Simulation summary

1. SnIn5 [R32, no. 155], +2% (0001) biaxial strain: r2SCAN+rVV10+SOC (remark: doubtful: the k-mesh, or the interpolation on it, may be too coarse) density of states N(E) averaged over approximately EF ± 0.2 eV 0.480 states/eV per atom